DFT results

Calculations on SnSi₂O₆ in C2, #5 (-2.25% (001) biaxial strain) with PBEsol yield an average electron effective mass of 0.55 m_0. Calculations on TlCu₃HfSe₄ in P4̄3m, #215 with PBEsol (remark: doubtful) yield an average electron effective mass of 0.34 m_0. With LDA+U, we obtain for PZT 50/50 in Pmm2, #25 an average electron effective mass of 0.32 m_0. With PBE, we obtain for cubic Ba2BiTaO6 in Fm-3m (+1% uniaxial strain along [111]) an average electron effective mass of 0.59 m_0. With LAK, we obtain for K₂Na₂H₄SeS₃ in Cm, #8 (shear strain of +4.5% between the [100] and [010] directions) an average electron effective mass of 0.38 m_0. With LDA+U, we obtain for α-titanium nitride bromide in Pmmn, #59 (-1.5% (001) biaxial strain) an average electron effective mass of 0.46 m_0. With PBE+D3(BJ), we obtain for Sn₂S₃Se in P3m1, #156 (-3.6% biaxial strain in (0001), no Poisson relaxation) (remark: doubtful: the gap is so narrow that the bands may be inverted) an average electron effective mass of 0.29 m_0. With PBE, we obtain for YbMg₂SbBi in P3m1, #156 (-2.25% [0001] uniaxial strain, lateral dimensions fixed) an average electron effective mass of 0.25 m_0.